{"formula": "silver tetracyanoborate (AgBC4N4)", "sg": "P-43m", "case": "Te_{Ag}, 1 out of 4", "xc": "r²SCAN", "mean dopant–neighbour distance over the 4 closest atoms [Å]": 2.689, "relative change in mean atomic volume [%]": -1.591}
{"formula": "Ta2Ru3Co3", "sg": "P-4m2", "case": "Fe substituting for Co (next to 4 Co, 4 Ru and 4 Ta), 1 in 12", "xc": "GGA-PBEsol", "electronic density of states near the Fermi level (within about 0.4 eV) [states/eV per atom]": 1.106, "spin polarisation near the Fermi level [%]": 0.03, "net magnetic moment of the simulation cell (spin only) [μB]": 0.804, "maximum local spin moment [μB]": 1.555}
{"formula": "Hf8Si", "sg": "I4/mmm", "xc": "MS0", "remark": "doubtful: it includes the strain energy of another functional's geometry", "ΔEf [eV/atom]": -0.1}
{"formula": "beta-NbPt3", "xc": "GAM", "electronic density of states near the Fermi level (within about 0.4 eV) [states/eV per atom]": 0.548}